DFT results

[r2SCAN with HSE06 band edges] film of ZrAg on GaN(0001) (remark: this method failed its lab check): electron barrier height = 1.50 eV, hole barrier height = 1.65 eV
[r2SCAN+rVV10 with HSE06 band edges] film of orthorhombic Pd2B(010) on cubic CaTe(100) (remark: this method failed a lab check: a barrier's change between two metals on one substrate): electron barrier height = 0.83 eV, hole barrier height = 1.19 eV